Crystal  Symmetry  System  Theory  Remark  Result  experiment
hexagonal Y$_2$O$_3$  P-3m1  -  PBEsol  -  mass per unit volume 5.659 g/cm3; average nearest-neighbour interatomic distance 2.257 Å; lattice parameter a 3.637 Å; cell length c 5.785 Å; average nearest-neighbor distance at the 7-coordinate Y site 2.356 Å  Y2O3 (cubic, Ia-3): density = 5.03 g/cm³ (theoretical density)
Sn2Ge5Se7  R-3m  -3% biaxial strain in the (0001) plane  PBEsol  -  total energy per atom referenced to zero strain 10.97 meV/atom; direction-averaged in-plane stress σ$_{ip}$ (positive for tension) -2.294 GPa  -
triclinic C$_8$H$_7$BrO$_2$  P-1  at p = 8 GPa  r²SCAN+D3(BJ)  -  calculated E$_g$^dir 2.128 eV  -
Hf4CO  Pmm2  -  MS-B86bl  doubtful: it includes the strain energy of another functional's geometry  E − E(I41md ordering) 9.476 meV/atom  -